DFT results

| compound | theory | remark | result |
|---|---|---|---|
| In$_{0.5}$Al$_{0.4375}$Ga$_{0.0625}$P–zinc selenide heterointerface on a (110) Ge substrate | HSE06 + SOC | - | ΔE$_v$ (In$_{0.5}$Al$_{0.4375}$Ga$_{0.0625}$P relative to ZnSe) 0.234 eV; computed band gap E$_g$ of In$_{0.5}$Al$_{0.4375}$Ga$_{0.0625}$P 2.165 eV; computed band gap E$_g$ of ZnSe 2.319 eV |
| cesium(110)/lanthanum copper oxyselenide (100) junction | r²SCAN+rVV10 | - | minimum atom–atom distance between film and substrate 2.96 Å; interfacial dipole -0.20 eV |
| PdSi on CdSe(10-10) | r²SCAN with HSE06 band edges | this method failed a lab check: a barrier's change between two contacts on one III–V crystal; this method failed a lab check: a barrier's change between two nitrides or other such compounds on Si or Ge | n-type barrier height 0.07 eV; p-type barrier height 1.35 eV |
| a-ScO$_{1.09}$N$_{0.27}$/3C-SiC stack | r²SCAN with hybrid band edges | a learned potential made the glass; this method failed its lab check | ΔE$_c$ (ScO1.09N0.27 relative to 3C-SiC) 1.811 eV; ΔE$_v$ (3C-SiC relative to ScO1.09N0.27) 0.227 eV |
| cubic hafnium oxide (111)/KDyS$_2$(0001) heterostructure | r²SCAN+rVV10 with HSE06 band edges | 4f levels left out | ΔE$_v$ (HfO$_2$ relative to KDyS$_2$) -4.80 eV; ΔE$_c$ (HfO$_2$ relative to KDyS$_2$) -2.53 eV |
| rhombohedral germanium telluride (11$\bar{2}$0)/zirconium silicate (100) junction | r²SCAN+rVV10 | - | work of separation 0.70 J m⁻²; minimum atom–atom distance between film and substrate 2.03 Å; interfacial dipole 0.12 eV |
| platinum(111)/Ti-ended lead titanate (100) | r²SCAN+rVV10 | - | equilibrium interfacial distance d$_0$ 2.21 Å |
| a-Y$_2$O$_3$/AlGaAs$_2$ stack | dielectric-dependent PBE0 | a learned potential made the glass; this method failed its lab check | computed band-gap energy of the gate insulator 5.464 eV |
| Lu3Ni on amorphous SiO2 | DFT-r2SCAN | a learned potential made the glass | effective work function (EWF) 3.212 eV; work function of the separated electrode 2.980 eV |
| copper disulfide/silicon(110) | r²SCAN with HSE06 band edges | this method failed its lab check | n-type barrier height 0.65 eV; p-type barrier height 0.47 eV |
| a-Y$_{0.7}$Nb$_{0.3}$O$_{1.8}$/4H-SiC stack | dielectric-dependent PBE0 | a learned potential made the glass | computed band-gap energy of the gate insulator 5.414 eV |
| TaPd$_3$/β-Ga$_2$O$_3$(010) | r²SCAN with HSE06 band edges | this method failed its lab check | n-type barrier height 0.40 eV; p-type barrier height 3.78 eV |
| rhodium(111)/tantalum(V) nitride (110) | r²SCAN+rVV10 | - | equilibrium interfacial distance d$_0$ 1.69 Å |
| P42/mbc PdSe(110) on P42/mnm MgH2(110) | r²SCAN+rVV10 | - | work of separation 0.51 J m⁻²; minimum atom–atom distance between film and substrate 1.48 Å; interfacial dipole 0.31 eV |
| strontium titanate (100)/germanium(100) heterostructure | DFT-HSE06 | this method missed its lab check | ΔE$_v$ (SrTiO$_3$ relative to Ge) -2.98 eV; ΔE$_c$ (SrTiO$_3$ relative to Ge) -0.38 eV |
| zinc aluminum selenide (100)/BST50(110) [perovskite (100)] heterostructure | r²SCAN+rVV10 with HSE06 band edges | - | ΔE$_v$ (ZnAl$_2$Se$_4$ relative to BaSrTi$_2$O$_6$) -0.69 eV; ΔE$_c$ (ZnAl$_2$Se$_4$ relative to BaSrTi$_2$O$_6$) -0.77 eV |